DFT results

Q: What does SevenNet-0 (machine-learned potential) give for a neutral Zr-on-Hf antisite defect in Hf$_{3}$ZrN [Pm$\bar{3}$m, No. 221] (35-atom cell, chemical potentials of the pure elements)?
A: The ΔE$_{f}$ is 0.1 eV.